{"formula": "K2NdP5O15", "sg": "Cc", "xc": "DFT (r2SCAN)", "elastic constant (C44) [GPa]": 25.6, "elastic constant (C55) [GPa]": 32.7, "elastic constant (C66) [GPa]": 31.9, "elastic constant (C15) [GPa]": -1.9, "elastic constant (C25) [GPa]": -0.9, "elastic constant (C35) [GPa]": 5.2}
{"formula": "InAlS3", "sg": "Cmc21", "xc": "r2SCAN+rVV10 and r2SCAN", "elastic constant (C44) [GPa]": 6.3, "elastic constant (C55) [GPa]": 31.1, "elastic constant (C66) [GPa]": 17.3}
{"formula": "Nb2FePtSn2", "sg": "I-42d", "xc": "DFT (r2SCAN)", "elastic constant (C11) [GPa]": 278, "elastic constant (C12) [GPa]": 123, "elastic constant (C13) [GPa]": 115, "elastic constant (C33) [GPa]": 280, "elastic constant (C44) [GPa]": 71.5, "elastic constant (C66) [GPa]": 60.7}
{"formula": "MgAl2TiO6", "sg": "R3", "xc": "DFT (r2SCAN)", "elastic constant (C11) [GPa]": 409, "elastic constant (C12) [GPa]": 170, "elastic constant (C13) [GPa]": 112, "elastic constant (C33) [GPa]": 368, "elastic constant (C44) [GPa]": 110, "elastic constant (C14) [GPa]": 21.6}
{"formula": "Sr2SiSe4", "sg": "Ama2", "xc": "r2SCAN+rVV10 and r2SCAN", "elastic constant (C11) [GPa]": 56.6, "elastic constant (C12) [GPa]": 18.7, "elastic constant (C13) [GPa]": 32.0, "elastic constant (C22) [GPa]": 52.0, "elastic constant (C23) [GPa]": 19.3, "elastic constant (C33) [GPa]": 73.2}
{"formula": "ferrielectric copper indium thiophosphate", "xc": "r2SCAN+rVV10 and r2SCAN", "elastic constant (C11) [GPa]": 118, "elastic constant (C12) [GPa]": 35.7, "elastic constant (C13) [GPa]": 7.5, "elastic constant (C22) [GPa]": 116, "elastic constant (C23) [GPa]": 7.1, "elastic constant (C33) [GPa]": 35.6}
{"formula": "Sc3BO6", "sg": "Cmc21", "xc": "DFT (r2SCAN)", "elastic constant (C11) [GPa]": 361, "elastic constant (C12) [GPa]": 74.6, "elastic constant (C13) [GPa]": 118, "elastic constant (C22) [GPa]": 271, "elastic constant (C23) [GPa]": 97.1, "elastic constant (C33) [GPa]": 404}
{"formula": "BiMg2InO6", "sg": "R3", "xc": "DFT (r2SCAN)", "elastic constant (C11) [GPa]": 267, "elastic constant (C12) [GPa]": 111, "elastic constant (C13) [GPa]": 88.2, "elastic constant (C33) [GPa]": 229, "elastic constant (C44) [GPa]": 79.0, "elastic constant (C14) [GPa]": 3.8}
{"formula": "Li2In2GeSe6", "sg": "Cc", "xc": "r2SCAN+rVV10 and r2SCAN", "elastic constant (C46) [GPa]": -1.5}
{"formula": "Na3Y3(BO3)4", "sg": "P63mc", "xc": "DFT (r2SCAN)", "elastic constant (C11) [GPa]": 178, "elastic constant (C12) [GPa]": 59.3, "elastic constant (C13) [GPa]": 43.4, "elastic constant (C33) [GPa]": 105, "elastic constant (C44) [GPa]": 29.8}
{"formula": "Hf3Pd4Sb4", "sg": "I-42m", "xc": "DFT (r2SCAN)", "elastic constant (C11) [GPa]": 163, "elastic constant (C12) [GPa]": 92.9, "elastic constant (C13) [GPa]": 91.1, "elastic constant (C33) [GPa]": 163, "elastic constant (C44) [GPa]": 53.2, "elastic constant (C66) [GPa]": 60.0}
{"formula": "Sr4SnSe5", "sg": "I4", "xc": "r2SCAN+rVV10 and r2SCAN", "elastic constant (C11) [GPa]": 101, "elastic constant (C12) [GPa]": 24.4, "elastic constant (C13) [GPa]": 13.0, "elastic constant (C33) [GPa]": 105, "elastic constant (C44) [GPa]": 18.5, "elastic constant (C66) [GPa]": 30.0}
{"formula": "BaSr3Zr4O12", "sg": "Pm", "xc": "DFT (r2SCAN)", "elastic constant (C46) [GPa]": 0.2}
{"formula": "europium(II) tetraborate (EuB4O7)", "sg": "Pmn21", "xc": "r2SCAN and HSE06", "elastic constant (C44) [GPa]": 118, "elastic constant (C55) [GPa]": 135, "elastic constant (C66) [GPa]": 131}
{"formula": "FeAlTiO5", "sg": "Cmc21", "xc": "r2SCAN+U and HSE06", "elastic constant (C44) [GPa]": 76.6, "elastic constant (C55) [GPa]": 113, "elastic constant (C66) [GPa]": 59.9}
{"formula": "HfTa(PO4)3", "sg": "R3c", "xc": "DFT (r2SCAN)", "elastic constant (C11) [GPa]": 223, "elastic constant (C12) [GPa]": 112, "elastic constant (C13) [GPa]": 92.2, "elastic constant (C33) [GPa]": 81.9, "elastic constant (C44) [GPa]": 58.3, "elastic constant (C14) [GPa]": -15.0}
{"formula": "ZnCr2TiO6", "sg": "R3", "xc": "r2SCAN+U and HSE06", "elastic constant (C11) [GPa]": 361, "elastic constant (C12) [GPa]": 168, "elastic constant (C13) [GPa]": 142, "elastic constant (C33) [GPa]": 303, "elastic constant (C44) [GPa]": 91.3, "elastic constant (C14) [GPa]": 4.0}
{"formula": "ZnInGaTe4", "sg": "I-4", "xc": "r2SCAN+rVV10 and r2SCAN", "elastic constant (C11) [GPa]": 53.0, "elastic constant (C12) [GPa]": 31.1, "elastic constant (C13) [GPa]": 24.6, "elastic constant (C33) [GPa]": 50.0, "elastic constant (C44) [GPa]": 24.7, "elastic constant (C66) [GPa]": 32.0}
{"formula": "BaAg2HfS4", "sg": "I222", "xc": "r2SCAN+rVV10 and r2SCAN", "elastic constant (C44) [GPa]": 11.7, "elastic constant (C55) [GPa]": 8.9, "elastic constant (C66) [GPa]": 18.8}
{"formula": "Ba2(TeO2)(TeO3)", "sg": "Pm", "xc": "DFT (r2SCAN)", "elastic constant (C11) [GPa]": 84.0, "elastic constant (C12) [GPa]": 41.8, "elastic constant (C13) [GPa]": 24.2, "elastic constant (C22) [GPa]": 87.7, "elastic constant (C23) [GPa]": 23.4, "elastic constant (C33) [GPa]": 65.6}
{"formula": "BaAgZnF6", "sg": "C2", "xc": "r2SCAN and HSE06", "elastic constant (C44) [GPa]": 26.1, "elastic constant (C55) [GPa]": 26.8, "elastic constant (C66) [GPa]": 3.3, "elastic constant (C15) [GPa]": 8.0, "elastic constant (C25) [GPa]": -11.1, "elastic constant (C35) [GPa]": 1.1}
{"formula": "AgB4O6F", "sg": "C2", "xc": "DFT (r2SCAN)", "elastic constant (C11) [GPa]": 139, "elastic constant (C12) [GPa]": 45.0, "elastic constant (C13) [GPa]": 13.4, "elastic constant (C22) [GPa]": 167, "elastic constant (C23) [GPa]": 12.1, "elastic constant (C33) [GPa]": 31.8}
{"formula": "CuZn2AlSe4", "sg": "I-42m", "xc": "DFT (r2SCAN)", "elastic constant (C11) [GPa]": 93.8, "elastic constant (C12) [GPa]": 54.7, "elastic constant (C13) [GPa]": 56.4, "elastic constant (C33) [GPa]": 94.6, "elastic constant (C44) [GPa]": 42.4, "elastic constant (C66) [GPa]": 41.9}
{"formula": "defect chalcopyrite HgAl2S4", "xc": "DFT (r2SCAN)", "elastic constant (C16) [GPa]": 1.6}